Calculations on Mg16MnAl12 [Cm] with r²SCAN yield a volume of 19 A^3/atom.
Calculations on Sr8Bi2Sb3 [Cmmm] with r2SCAN+rVV10 yield a mean Bader charge on strontium atoms of 1.34 e, a mean Bader charge on bismuth atoms of -2.24 e and a mean Bader charge on antimony atoms of -2.07 e.